Simulation summary

Within LDA, TlNi (No. 191) is found to have a calculated density of 12.76 g/cm3 and a density of states at the Fermi level of 0.53 per eV per atom.

3R-ZrCl₂ (No. 160) was studied in r²SCAN+rVV10, where its calculated density equals 4.19 g/cm3, its decomposition energy ΔEd (compound minus competing phases) equals -103 meV atom⁻¹ and its crystal binding energy relative to isolated atoms equals 4.91 eV/atom.

Within r2SCAN, BeCeB (No. 189) is found to have a calculated density of 5.97 g/cm3, a decomposition energy ΔEd (compound minus competing phases) of 407 meV atom⁻¹, a crystal binding energy relative to isolated atoms of 4.58 eV/atom and a density of states at the Fermi level of 0.99 per eV per atom.

Within r²SCAN+rVV10, HfNa₂Se₃ (No. 148) is found to have a calculated density of 5.45 g/cm3, a decomposition energy ΔEd (compound minus competing phases) of 21 meV atom⁻¹ and a crystal binding energy relative to isolated atoms of 4.35 eV/atom.

MgTeO₄ (No. 65) was studied in r2SCAN, where its calculated density equals 5.38 g/cm3, its decomposition energy ΔEd (compound minus competing phases) equals 21 meV atom⁻¹ and its crystal binding energy relative to isolated atoms equals 4.31 eV/atom.

Within PBEsol, SnPd₂Ca (No. 225) is found to have a calculated density of 8.35 g/cm3 and a density of states at the Fermi level of 0.46 per eV per atom.

Within r2SCAN, Hf₄B₂N₃ (No. 164) is found to have a calculated density of 12.98 g/cm3, a decomposition energy ΔEd (compound minus competing phases) of 37 meV atom⁻¹, a crystal binding energy relative to isolated atoms of 7.40 eV/atom and a density of states at the Fermi level of 0.24 per eV per atom.

Within r2SCAN, YPdPt2 (P4/mmm) is found to have a calculated density of 14.14 g/cm3, a decomposition energy ΔEd (compound minus competing phases) of -5 meV atom⁻¹, a crystal binding energy relative to isolated atoms of 5.91 eV/atom and a density of states at the Fermi level of 0.61 per eV per atom.